{"formula": "monoclinic-phase HfO₂ (-111), bare prior to replacing O with 2 F (0.8 per square nanometre)", "case": "recoil ejection of F from the surface, outermost F atom with 3 F-Hf bonds to the surface, recoil along the outward surface normal, 1.31 nm² cell, 0 K", "xc": "r²SCAN+rVV10 on r²SCAN geometries", "remark": "not checked against measurements", "neutral F removal energy at frozen geometry [eV]": 7.09}
{"formula": "Si(110), with one H on each top Si atom, then modified (added HCl: 4.8 per nm²)", "case": "recoil ejection of SiHCl2 from the surface, kick along the outward normal to the group SiHCl2 as a whole, which has 1 Si-Si bond to the surface and whose Si lies 1.91 Å below the highest atom, 1.25 nm² cell at 0 K", "xc": "r²SCAN+rVV10 on r²SCAN geometries", "remark": "the same calculation in r2SCAN missed its lab check on differences between elements' cohesive energies", "unrelaxed removal energy of neutral SiHCl₂ (all atoms fixed) [eV]": 3.25}
{"formula": "initially clean Mo(110) surface with F at a coverage of 4.8 × 10¹⁴ cm⁻²", "case": "recoil ejection of MoF2 from the surface, kick along the outward normal to the group MoF2 as a whole with ligands that it shared with its neighbours, which has 10 Mo-Mo and 4 F-Mo bonds to the surface and whose Mo lies 1.37 Å below the highest atom, 0.84 nm² cell at 0 K", "xc": "RPBE on r²SCAN geometries", "remark": "the same calculation in r2SCAN missed its lab check on differences between elements' cohesive energies", "unrelaxed removal energy of neutral MoF₂ (all atoms fixed) [eV]": 9.21}
{"formula": "α-cristobalite SiO2(101) with 4.9 F per nm², then modified (O replaced by 2 F: 0.6 per nm²)", "case": "recoil ejection of Si from the surface, kick along the outward normal to the Si atom and not to its ligands, which has 2 Si-O and 2 Si-F bonds to the surface or its ligands and lies 1.00 Å below the highest atom, 1.63 nm² cell at 0 K", "xc": "HSE06 on r²SCAN geometries", "remark": "not checked against measurements", "neutral Si removal energy at frozen geometry [eV]": 22.75}
{"formula": "initially bare α-Al2O3(0001), then modified (added HCl: 0.7 per nm²)", "case": "recoil ejection of Cl from the surface, chlorine at the very top of the slab, attached through 1 Cl–Al bond, recoiling perpendicularly outward, 0 K, 1.37 nm² cell", "xc": "RPBE on r²SCAN geometries", "remark": "not checked against measurements", "neutral Cl removal energy at frozen geometry [eV]": 5.28}